| Crystal | Symmetry | Method | Splitting of the top two valence bands [eV] |
|---|---|---|---|
| Al₂SnO₄F₂ | Pnma, orthorhombic | r2SCAN | 0.00 |
| NbOICl₂ | C2, monoclinic | r2SCAN+rVV10 | 0.01 |